DFT results

At the r²SCAN on HSE06 geometries level, interstitial Co in diamond cubic Si in Fd-3m (charge +1, spin 1, about Td symmetry, nucleus: Si with 4 Si at 2.35 to 2.36 Å, 4.52 Å from the atom with the most spin, mean of 12 alike) (remark: the isotropic part lacks core polarization) shows an isotropic ²⁹Si hyperfine coupling a of -4.10 MHz and an axial ²⁹Si hyperfine coupling b (A∥ = a + 2b) of -0.70 MHz.